amorphous InGaZnO4, Zn atom (bonded to 4 O; to 5 O without the defect; 1.91 Å from the defect) at an O vacancy (charge +2; the missing O was bonded to 1 In, 1 Ga and 2 Zn; nearest metals Zn at 1.9 Å, Ga at 2.1 Å, Zn at 2.5 Å, In at 3.0 Å and Ga at 3.1 Å)
functional: r2SCAN
remark: such values missed their lab check; a learned potential made the glass
quadrupole coupling C_Q of ⁶⁷Zn: 30.6 MHz
field-gradient asymmetry η: 0.16